Simulation summary

At the DFT (r2SCAN) level, BaLaAl₂Si₂ (#183) ((1,1) superlattice) (remark: doubtful: it includes the strain energy of another functional's geometry) shows an energy of formation of -0.43 eV per atom.